Compound; Case; Functional; Remark; Result
selenium-doped cubic BN (space group F-43m), 1.56% N-site substitution, 1.3×10²¹ cm⁻³; without spin-orbit coupling, periodic arrangement of neutral dopant atoms, undoped bulk r2SCAN cell dimensions; LAK on r²SCAN geometries; the same calculation in HSE06 missed its lab check; "rigid-band electron optical effective mass of the undoped host at equal carrier density 0.426 mₑ; unscreened intraband plasma energy ħω_p of the dopant-free host with the Fermi level rigidly shifted to the same electron density 2.07 eV"
Cu(100), with half a layer of Cl in fourfold hollows (c(2×2)); recoil ejection of CuCl from the surface, CuCl kicked as a unit along the outward surface normal, shared ligands included, bound by 8 Cu-Cu, 1 Cu-Cl and 3 Cl-Cu bonds, Cu 1.66 Å below the topmost atom, 1.01 nm² supercell, T = 0 K, one 6.222 eV recoil trajectory; r²SCAN molecular dynamics; -; "kinetic energy of the CuCl centre-of-mass motion normal to the surface after 15.7 fs 5.48 eV; kinetic energy of the CuCl centre-of-mass motion normal to the surface after 32.33 fs 4.32 eV; kinetic energy of the CuCl centre-of-mass motion normal to the surface after 49.31 fs 3.72 eV; kinetic energy of the CuCl centre-of-mass motion normal to the surface after 70.59 fs 3.29 eV; kinetic energy of the CuCl centre-of-mass motion normal to the surface after 88.41 fs 2.92 eV; kinetic energy of the CuCl centre-of-mass motion normal to the surface after 111.53 fs 2.44 eV"